{"compound": "CuSi2P2", "space_group": "Cm", "method": "r2SCAN", "formation energy [eV per atom]": -0.1}
{"compound": "SrThP2O8", "space_group": "P-1", "method": "r2SCAN", "formation energy [eV per atom]": -3.2}
{"compound": "PdRhP", "space_group": "P-62m", "system": "without spin polarization", "method": "r2SCAN", "formation energy [eV per atom]": -0.7}
{"compound": "BaSr3Pt2", "space_group": "P-3m1", "method": "r2SCAN", "formation energy [eV per atom]": -0.7}